{"compound": "InP", "space_group": "F-43m", "system": "O on P's site at the In core of the 90° Shockley partial, Burgers vector 1/6⟨112⟩, line along ⟨110⟩, glide plane (111), core structure: glide set, with the double-period reconstruction, one defect per 16.7 Å of line", "method": "HSE06 on r2SCAN geometries", "remark": "the same calculation in r2SCAN missed its lab check in Si; includes the potential of a charged line, which depends on the cell", "binding energy to the dislocation (positive if they attract, charge +1) [eV]": 1.02}
{"compound": "cubic Si", "space_group": "Fd3̄m", "system": "90° Shockley partial dislocation with an Cl interstitial, Burgers vector 1/6⟨112⟩, line along ⟨110⟩, glide plane (111), core structure: glide set, with the single-period reconstruction, one defect per 15.4 Å of line", "method": "HSE06 on r2SCAN geometries", "remark": "the same calculation in r2SCAN missed its lab check; the clean core has a lower form, which was corrected for", "binding energy to the dislocation (positive if they attract, charge +1) [eV]": 1.55}
{"compound": "cubic AlSb", "space_group": "F4̄3m", "system": "Ga_Al at the Sb core of the 90° Shockley partial dislocation, Burgers vector 1/6⟨112⟩, line along ⟨110⟩, glide plane (111), core structure: glide set, with the double-period reconstruction, one defect per 17.5 Å of line", "method": "HSE06 on r2SCAN geometries", "remark": "the same calculation in r2SCAN missed its lab check in Si", "binding energy to the dislocation (positive if they attract, charge 0) [eV]": 0.03}
{"compound": "hexagonal GaN", "space_group": "P6₃mc", "system": "In replacing Ga at an edge-type threading dislocation with an a-type Burgers vector, Burgers vector 1/3⟨11-20⟩, line along [0001], glide plane (1-100), core structure: 8 ring, one defect per 10.4 Å of line", "method": "r²SCAN", "remark": "this method missed its lab check in Si; the clean core has a lower form, which was corrected for", "binding energy to the dislocation (positive if they attract, Fermi level 0.5 eV above the valence band) [eV]": 1.37, "binding energy to the dislocation (positive if they attract, Fermi level 2.03 eV above the valence band) [eV]": 1.37}
{"compound": "cubic GaAs", "space_group": "F4̄3m", "system": "Sb substituting for As at the As core of a 30° Shockley partial, Burgers vector 1/6⟨112⟩, line along ⟨110⟩, glide plane (111), core structure: glide set, with its core atoms paired along the line, one defect per 16.0 Å of line", "method": "HSE06 on r2SCAN geometries", "remark": "the same calculation in r2SCAN missed its lab check in Si", "binding energy to the dislocation (positive if they attract, charge 0) [eV]": 0.24}
{"compound": "cubic Ta", "space_group": "Im3̄m", "system": "Pd_Ta at a ⟨100⟩-type edge dislocation, Burgers vector ⟨100⟩, line along ⟨011⟩, glide plane (011), one defect per 9.3 Å of line", "method": "GGA-PBEsol", "remark": "the same calculation in r2SCAN missed its lab check", "binding energy to the dislocation (positive if they attract) [eV]": 0.78}
{"compound": "cubic SiC", "space_group": "F4̄3m", "system": "P_Si at the C core of the 90° Shockley partial dislocation, Burgers vector 1/6⟨112⟩, line along ⟨110⟩, glide plane (111), core structure: glide set, with the double-period reconstruction, one defect per 12.3 Å of line", "method": "dielectric-dependent r2SCAN hybrid on r2SCAN geometries", "remark": "the same calculation in r2SCAN missed its lab check in Si", "binding energy to the dislocation (positive if they attract, charge +1) [eV]": 0.30}
{"compound": "Ge", "space_group": "Fd-3m", "system": "Te on Ge's site at the perfect screw dislocation, Burgers vector 1/2⟨110⟩, line along ⟨110⟩, core structure: glide set, reconstructed with a double period, one defect per 16.1 Å of line", "method": "r²SCAN", "remark": "this method missed its lab check in Si; the clean core has a lower form, which was corrected for", "binding energy to the dislocation (positive if they attract, Fermi level 0.05 eV above the valence band) [eV]": 0.86, "binding energy to the dislocation (positive if they attract, Fermi level 0.15 eV above the valence band) [eV]": 1.06}
{"compound": "cubic ZnTe", "space_group": "F4̄3m", "system": "S substituting for Te at the Te core of a 30° Shockley partial, Burgers vector 1/6⟨112⟩, line along ⟨110⟩, glide plane (111), lowest core structure found, one defect per 17.3 Å of line", "method": "r²SCAN", "remark": "this method missed its lab check in Si", "binding energy to the dislocation (positive if they attract, Fermi level 0.44 eV above the valence band) [eV]": 0.39, "binding energy to the dislocation (positive if they attract, Fermi level 1.64 eV above the valence band) [eV]": 0.30}
{"compound": "cubic GaSb", "space_group": "F4̄3m", "system": "Cd substituting for Ga at the Ga core of a 30° Shockley partial, Burgers vector 1/6⟨112⟩, line along ⟨110⟩, glide plane (111), core structure: glide set, with its core atoms paired along the line, one defect per 17.3 Å of line", "method": "r²SCAN", "remark": "this method missed its lab check in Si; includes the potential of a charged line, which depends on the cell", "binding energy to the dislocation (positive if they attract, Fermi level 0.09 eV above the valence band) [eV]": 0.18, "binding energy to the dislocation (positive if they attract, Fermi level 0.36 eV above the valence band) [eV]": 0.18}
{"compound": "cubic BAs", "space_group": "F4̄3m", "system": "O_i at the 90° As-core Shockley partial, Burgers vector 1/6⟨112⟩, line along ⟨110⟩, glide plane (111), core structure: glide set, with the double-period reconstruction, one defect per 13.5 Å of line", "method": "HSE06 on r2SCAN geometries", "remark": "the same calculation in r2SCAN missed its lab check in Si; the clean core has a lower form, which was corrected for; the core shifts or is rebuilt, so it depends on the defects' spacing", "binding energy to the dislocation (positive if they attract, charge 0) [eV]": 2.17}
{"compound": "cubic Ag", "space_group": "Fm3̄m", "system": "interstitial boron atom at the 1/2⟨110⟩ edge dislocation, Burgers vector 1/2⟨110⟩, line along ⟨112⟩, glide plane (111), one defect per 9.9 Å of line", "method": "RPBE on PBEsol geometries", "remark": "the same calculation in r2SCAN missed its lab check", "binding energy to the dislocation (positive if they attract) [eV]": 0.20}
{"compound": "Nb", "space_group": "Im-3m", "system": "Zn on Nb's site at the 1/2⟨111⟩ screw dislocation, Burgers vector 1/2⟨111⟩, line along ⟨111⟩, one defect per 8.5 Å of line", "method": "RPBE on PBEsol geometries", "remark": "the same calculation in r2SCAN missed its lab check in other metals", "binding energy to the dislocation (positive if they attract) [eV]": 0.12}
{"compound": "cubic BP", "space_group": "F4̄3m", "system": "Ga substituting for P at the P core of a 30° Shockley partial, Burgers vector 1/6⟨112⟩, line along ⟨110⟩, glide plane (111), core structure: glide set, with its core atoms paired along the line, one defect per 12.8 Å of line", "method": "HSE06 on r2SCAN geometries", "remark": "the same calculation in r2SCAN missed its lab check in Si; includes the potential of a charged line, which depends on the cell", "binding energy to the dislocation (positive if they attract, Fermi level at mid-gap, charge -2 at the core and -1 in the bulk) [eV]": 1.65, "binding energy to the dislocation (positive if they attract, charge -1) [eV]": 1.50, "binding energy to the dislocation (positive if they attract, charge -2) [eV]": 1.97}
{"compound": "cubic C", "space_group": "Fd3̄m", "system": "C vacancy in the core of the 30° partial dislocation of Shockley type, Burgers vector 1/6⟨112⟩, line along ⟨110⟩, glide plane (111), core structure: glide set, with its core atoms paired along the line, one defect per 10.1 Å of line", "method": "r²SCAN", "remark": "this method missed its lab check in Si", "binding energy to the dislocation (positive if they attract, Fermi level 0.07 eV above the valence band) [eV]": 2.41, "binding energy to the dislocation (positive if they attract, Fermi level 4.16 eV above the valence band) [eV]": 2.88}
{"compound": "ZnO", "space_group": "P63mc", "system": "Na on Zn's site at the threading mixed (a+c) dislocation, Burgers vector 1/3⟨11-23⟩, line along [0001], glide plane (1-100), lowest core structure found, one defect per 10.4 Å of line", "method": "r²SCAN", "remark": "this method missed its lab check in Si; may not be converged with the cell's size", "binding energy to the dislocation (positive if they attract, Fermi level 0.11 eV above the valence band) [eV]": 0.89, "binding energy to the dislocation (positive if they attract, Fermi level 1.19 eV above the valence band) [eV]": 0.70}
{"compound": "cubic Fe", "space_group": "Im3̄m", "system": "Ta solute substituting for Fe at the screw dislocation with Burgers vector 1/2⟨111⟩, Burgers vector 1/2⟨111⟩, line along ⟨111⟩, one defect per 7.4 Å of line", "method": "r2SCAN on RPBE geometries", "remark": "this method missed its lab check; relaxed with another moment than this method's; functionals differ widely in iron", "binding energy to the dislocation (positive if they attract) [eV]": 0.01}
{"compound": "AlP", "space_group": "F-43m", "system": "Cu on Al's site at the Al core of the 30° Shockley partial, Burgers vector 1/6⟨112⟩, line along ⟨110⟩, glide plane (111), core structure: glide set, with its core atoms paired along the line, one defect per 15.5 Å of line", "method": "HSE06 on r2SCAN geometries", "remark": "the same calculation in r2SCAN missed its lab check in Si", "binding energy to the dislocation (positive if they attract, Fermi level 55% of the way up the gap, charge 0 at the core and -1 in the bulk) [eV]": 2.07, "binding energy to the dislocation (positive if they attract, charge 0) [eV]": 2.69}
{"compound": "AlN", "space_group": "P63mc", "system": "O on N's site at the threading edge (a-type) dislocation, Burgers vector 1/3⟨11-20⟩, line along [0001], glide plane (1-100), core structure: 4 ring, one defect per 10.0 Å of line", "method": "r²SCAN", "remark": "this method missed its lab check in Si; the clean core has a lower form, which was corrected for", "binding energy to the dislocation (positive if they attract, charge +1) [eV]": 1.35, "binding energy to the dislocation (positive if they attract, charge 0) [eV]": 3.51, "binding energy to the dislocation (positive if they attract, charge -1) [eV]": 4.36}
{"compound": "cubic GaP", "space_group": "F4̄3m", "system": "In substituting for Ga at the Ga core of a 30° Shockley partial, Burgers vector 1/6⟨112⟩, line along ⟨110⟩, glide plane (111), core structure: glide set, with its core atoms paired along the line, one defect per 15.4 Å of line", "method": "HSE06 on r2SCAN geometries", "remark": "the same calculation in r2SCAN missed its lab check in Si", "binding energy to the dislocation (positive if they attract, Fermi level 0.71 eV above the valence band) [eV]": 0.24, "binding energy to the dislocation (positive if they attract, Fermi level 1.96 eV above the valence band) [eV]": 0.23}
{"compound": "cubic W", "space_group": "Im3̄m", "system": "vacant W site at a ⟨100⟩-type edge dislocation, Burgers vector ⟨100⟩, line along ⟨011⟩, glide plane (011), one defect per 8.9 Å of line", "method": "GGA-PBEsol", "remark": "the same calculation in r2SCAN missed its lab check", "binding energy to the dislocation (positive if they attract) [eV]": 2.87}